ordered Hf$_{0.5}$Zr$_{0.5}$O$_2$ (Pc, monoclinic), nearest-neighbor Y$_\text{Hf}$–C$_\text{O}$ pair, ordered alloy, ground-state structure in each charge state by r²SCAN (remark: the pair may not be bound; the supercell may bias an open shell's anisotropy; not checked against measurements) -> slope of the formation energy with tensile biaxial strain in the (001) plane (charge -2, Fermi level at the valence band top) -232 meV/%, slope of the formation energy with tensile strain under uniaxial stress along [100] (charge -2, Fermi level at the valence band top) -31 meV/%
Si_i near the SiO$_2$/Si$_3$N$_4$ interface, 2.4 Å into amorphous Si$_3$N$_4$ from interface 1, bonded to 2 N + 1 O + 1 Si at charge +2 and to 2 N + 1 Si at charge -2 by r²SCAN (remark: one site in one model; a metastable level in HSE06; includes a wider rearrangement of the stack; the defect moves or rebonds away from this site; its depth differs with its charge; the same calculation in HSE06 missed its lab check) -> transition level above valence band of amorphous Si3N4 (0/-1) 2.53 eV
reaction Ir(C2H4)2(Cp)* → Ir(cyclo[CCHCHCHCH])(C2H4)2* + H* on Ir(111) precovered with 5.6 NH per nm², supercell area of 1.61 nm² by RPBE//rev-vdW-DF2 (remark: counts from the reactant's rearranged layer; the search may have missed a lower arrangement of the layer) -> energy of the transition state relative to the gas-phase reactant 1.44 eV
gaseous Ge(SiH3)2, name: bis(silyl)germanium by binary-encounter-Bethe (BEB) theory on Hartree-Fock orbitals with an ωB97M-V threshold (remark: this method missed its lab check) -> peak total electron-impact ionization cross section 13.3 Å²
fifth transition state in the aqueous cleavage of the Si-N bond of Si(NH2)2(OH)-N(SiH3)2 (a cluster model of silicon nitride) by HF with H3PO4, 3 further explicit waters, etchant at 1 mol/L, its parts already together, associative path; at this point: Si-O forms by B3LYP-D4/C-PCM -> Si-N distance (bond to the leaving group) 1.750 Å, magnitude of the imaginary frequency 43 cm-1, Si-O distance (forming bond) 2.638 Å, angle between the forming bond and the bond to the leaving group 175 degrees
cubic molybdenum (Im$\bar{3}$m, cubic), interstitial-substitutional H-P pair (P on the Mo site), 108-atom host supercell by r²SCAN (remark: not checked against measurements; may not be converged with the k-mesh; only an order of magnitude, with no vibrational entropy) -> log10 of the equilibrium pairing constant (the pairs' concentration over the product of the lone atoms', all per host atom, in dilute solution at 100 °C) 1.8, log10 of the equilibrium pairing constant (the pairs' concentration over the product of the lone atoms', all per host atom, in dilute solution at 400 °C) 1.6
a single W adatom on two layers of pseudomorphic Zn on Cu(100) by GGA-PBEsol (remark: the same calculation in r2SCAN+rVV10 missed its lab check on metal adatoms; a lower site may have been missed; the adatom is metastable, as it's lower once it enters or rearranges the surface; the adatom is partly embedded, or the surface buckles under it; functionals disagree on its spin; the added element's arrangement is assumed) -> adsorption energy from the free atom (negative if bound) -4.595 eV
Pt(CH3)3Cp adsorbed on Si-terminated PtSi(011) (axes b < a < c) precovered with 15.8 Si per nm², supercell area of 1.58 nm² by rev-vdW-DF2 (remark: this method missed its lab check on clean surfaces; the search may have missed a lower arrangement of the layer) -> formation energy (against Pt(CH3)3Cp(g)) -0.63 eV
W (Pm-3n), Cl trapped at a vacancy, the lowest of the inequivalent W sites, Cl next to 8 W by r2SCAN+rVV10 on rescaled r2SCAN geometries (remark: not checked against measurements) -> binding energy of interstitial Cl to the vacancy (positive if they attract, without zero-point energy) 5.71 eV, binding energy of interstitial Cl to the vacancy (positive if they attract, with zero-point energy from r2SCAN) 5.75 eV
Al–ligand bond cleavage on Al-terminated NiAl(100) (Al(N(CH$_3$)$_2$)F* → AlF* + N(CH$_3$)$_2$*) by rev-vdW-DF2 (remark: this method puts whole depositions too far uphill) -> reaction energy (each species adsorbed separately) -0.14 eV
a-InGaZnO$_4$ obtained at a quenching rate of 270 K ps⁻¹, O atom (bonded to 1 In and 2 Zn; 3.77 Å from the defect) at two interstitial H from a split H2 (charge 0; as one H on metal and a hydroxyl; the metals nearest to either H are Zn at 1.7 Å, In at 2.1 Å, Zn at 2.5 Å, Zn at 2.5 Å and In at 2.7 Å) by HSE06 on r2SCAN geometries (remark: such values missed their lab check; a learned potential made the glass) -> quadrupole coupling C_Q of ¹⁷O -3.11 MHz
amorphous In-Ga-Zn-O (In:Ga:Zn = 10:1:1), O atom (bonded to 2 In and 1 Ga; 2.76 Å from the defect) at an O vacancy (charge +2; the missing O was bonded to 4 In; nearest metals In at 2.1 Å, In at 2.4 Å, In at 2.4 Å, In at 2.7 Å and In at 3.6 Å) by LAK on r2SCAN geometries (remark: such values missed their lab check; a learned potential made the glass) -> quadrupole coupling C_Q of ¹⁷O 2.80 MHz